First-principles data

formula  space group  method  result
C7H6N2S2  P21/c  r2SCAN+rVV10  V/N 10.8 Å^3/atom
C₁₀H₂₂Cl₄N₂Pd  P2₁/c  r2SCAN+rVV10  hole effective mass along the c axis 5.0 m_e; m*h,b 11 m_e
Sc4GaGeN2  P-6m2  r²SCAN  dNN(Sc–N) 2.23 Å; dNN(Sc–Ge) 2.86 Å; dNN(Sc–Ga) 2.94 Å
Ag₄AuZn₃  Pmm2  r²SCAN  ρ × λ (worst axis) 11.7 ×10⁻¹⁶ Ω m²